{"compound": "interstitial N at the Σ5 (310)[001] symmetric tilt grain boundary in CsCl-type NiAl", "system": "3.86 solute atoms per nm²", "method": "DFT-r2SCAN", "remark": "the solute changed the boundary's structure", "shortest N–Al interatomic distance [Å]": 1.84, "shortest N–Ni interatomic distance [Å]": 2.00, "grain boundary expansion relative to the clean boundary, measured along the boundary normal [Å]": 0.11}
{"compound": "interstitial N at the Σ5 (310)[001] symmetric tilt grain boundary in L12 Al3Sc", "system": "0.95 solute atoms per nm²", "method": "DFT-r2SCAN", "shortest N–Al interatomic distance [Å]": 1.92, "shortest N–Sc interatomic distance [Å]": 2.27, "grain boundary expansion relative to the clean boundary, measured along the boundary normal [Å]": 0.03}